r²SCAN+rVV10 run on TiAuAl intermetallic in #194 finished: net spin moment = 0.00 μB per atom
HSE run on rubidium lanthanum cadmium sulfide RbLaCdS3 in #63 finished: computed electronic band gap = 3.51 eV
HSEsol run on pyrochlore Y2Ti2O7 in Fd-3m finished: computed Eg^dir = 4.57 eV, ρ_calc = 5.13 g/cm3, energy above the convex hull of competing phases = -17 meV atom⁻¹; vs measured: density = 5030 kg/m³
r²SCAN, initial state alone run on wadsleyite (magnesium orthosilicate), element: O finished: mean initial-state EB(O 1s) = 526.29 eV, site-to-site spread (max − min) of O 1s binding energies in the initial-state approximation = 2.43 eV
GW (G0W0@r²SCAN) run on Ca11Al14O32 in C2 finished: computed electronic band gap = 6.14 eV
r²SCAN run on CsCl-type LaTl in #221, (111) slab finished: surface energy per unit area = 0.83 J m⁻²
r²SCAN+rVV10 run on barium hafnium sulfide Ba4Hf3S10 in #139 finished: net spin moment = 0.00 μB per atom
r²SCAN run on Ni5Pd3 intermetallic in #123 (remark: the magnetic order is undecided) finished: maximum magnetic moment on an individual atom = 0.90 μ_B, saturation magnetic polarisation Js = 0.54 T, Fermi-level spin polarization magnitude = 68 %, min(E_non-FM) − EFM = 2 meV per magnetic atom